Computed values

- (001) Cr surface (Pm-3n, cubic), 10.7 Å thick layer: DFT (r2SCAN) mean distance to the nearest neighbour 2.301 Å, distance between the film's outermost nuclei 8.898 Å
- (10-10) In2AuNi surface (P-3m1, trigonal), 10.8 Å thick layer: DFT (r2SCAN) mean distance to the nearest neighbour 2.591 Å, distance between the film's outermost nuclei 9.208 Å, shortest distance between two atoms 2.556 Å
- (001) MnGeO3 surface (C2/c, monoclinic), 7.7 Å thick layer: hybrid DFT (HSE06) (remark: not the ground state) mean distance to the nearest neighbour 1.796 Å, distance between the film's outermost nuclei 6.630 Å, shortest distance between two atoms 1.695 Å
- (110) Ru3Ta5 surface (P4/mmm, tetragonal), 6.7 Å thick layer: DFT (r2SCAN) mean distance to the nearest neighbour 2.656 Å, distance between the film's outermost nuclei 4.649 Å, shortest distance between two atoms 2.586 Å
- (010) NiW2B2 surface (Immm, orthorhombic), 9.1 Å thick layer: DFT (r2SCAN) mean distance to the nearest neighbour 2.048 Å, distance between the film's outermost nuclei 8.243 Å, shortest distance between two atoms 1.742 Å
- AlZrMg, slab cut parallel to the (10-10) plane, slab thickness of about 14 Å, indexed in the ordered cell, Al atoms nearest the surface replaced with In: DFT (PBEsol) mean distance to the nearest neighbour 2.858 Å, height between the outermost atoms 11.86 Å, distance from a replaced site to the nearest atom of the rest of the film 2.866 Å
- (100) BiAu2Pd2 surface (P4/mbm, tetragonal), 14.5 Å thick layer: DFT (r2SCAN) mean distance to the nearest neighbour 2.737 Å, distance between the film's outermost nuclei 12.88 Å, shortest distance between two atoms 2.715 Å
- (11-20) CuAuPt2 surface (P63/mmc, hexagonal), 4.1 Å thick layer: DFT (r2SCAN) mean distance to the nearest neighbour 2.567 Å, distance between the film's outermost nuclei 2.883 Å, shortest distance between two atoms 2.395 Å
- (001) Au4La surface (I4/mmm, tetragonal), 9.7 Å thick layer: DFT (r2SCAN) mean distance to the nearest neighbour 2.779 Å, distance between the film's outermost nuclei 7.317 Å, shortest distance between two atoms 2.689 Å
- MoTe2 (P63mc), sheet, 2 layers: r2SCAN+rVV10 mean distance to the nearest neighbour 2.720 Å, height between the outermost atoms 10.86 Å, mean spacing of the layers 7.269 Å
- (110) Zn5Ir4 surface (I4/mmm, tetragonal), 16.9 Å thick layer: DFT (r2SCAN) mean distance to the nearest neighbour 2.596 Å, distance between the film's outermost nuclei 15.65 Å, shortest distance between two atoms 2.493 Å
- Fe4Ni5 (Immm), (010) surface, 13.2 Å film: DFT (PBEsol) mean distance to the nearest neighbour 2.401 Å, shortest distance between two atoms 2.322 Å
- Ni2BaSi, slab cut parallel to the (100) plane, ~10 Å thick, outermost Ba replaced by Sr: DFT (PBEsol) mean distance to the nearest neighbour 2.464 Å, height between the outermost atoms 8.469 Å, distance from a replaced site to the nearest atom of the rest of the film 2.980 Å
- Sc2C (P-3m1), (10-10) surface, 14.2 Å film: DFT (r2SCAN) mean distance to the nearest neighbour 2.237 Å, distance between the film's outermost nuclei 12.93 Å, shortest distance between two atoms 2.154 Å
- (110) SnIn8 surface (I4/mmm, tetragonal), 20.4 Å thick layer: DFT (r2SCAN) mean distance to the nearest neighbour 3.200 Å, distance between the film's outermost nuclei 18.20 Å, shortest distance between two atoms 3.170 Å
- (010) GaCu2Y2 surface (C2/c, monoclinic), 5.4 Å thick layer: DFT (r2SCAN) mean distance to the nearest neighbour 2.574 Å, distance between the film's outermost nuclei 4.254 Å, shortest distance between two atoms 2.387 Å
- Rh3Pt7 (C2/m), (100) surface, 13.7 Å film: DFT (r2SCAN) mean distance to the nearest neighbour 2.674 Å, distance between the film's outermost nuclei 12.12 Å, shortest distance between two atoms 2.629 Å
- SnAu (Pm-3m), (110) surface, 9.9 Å film: DFT (r2SCAN) mean distance to the nearest neighbour 2.956 Å, distance between the film's outermost nuclei 7.442 Å, shortest distance between two atoms 2.926 Å
- YFe4As2 (P42/mnm), (100) surface, 3.6 Å film: DFT (PBEsol) mean distance to the nearest neighbour 2.337 Å, distance between the film's outermost nuclei 2.965 Å, shortest distance between two atoms 2.193 Å
- (110) BiCa surface (P4/mmm, tetragonal), 7.9 Å thick layer: DFT (r2SCAN) mean distance to the nearest neighbour 3.384 Å, distance between the film's outermost nuclei 5.351 Å, shortest distance between two atoms 3.332 Å
- ScHfN (P3m1), (11-20) surface, 4.8 Å film: DFT (r2SCAN) mean distance to the nearest neighbour 2.083 Å, distance between the film's outermost nuclei 3.229 Å, shortest distance between two atoms 1.997 Å
- (100) Zn2SiO4 surface (I-42m, tetragonal), 11.8 Å thick layer: DFT (r2SCAN) mean distance to the nearest neighbour 1.710 Å, distance between the film's outermost nuclei 11.46 Å, shortest distance between two atoms 1.597 Å
- Co3PtNi2 (P3m1), (11-20) surface, 3.8 Å film: DFT (r2SCAN) mean distance to the nearest neighbour 2.338 Å, distance between the film's outermost nuclei 2.810 Å, shortest distance between two atoms 2.177 Å
- BaSbSe2F (P21/c, monoclinic), two-dimensional crystal, layer count 2: r2SCAN+D3(BJ) mean distance to the nearest neighbour 2.595 Å, height between the outermost atoms 25.20 Å, mean spacing of the layers 14.32 Å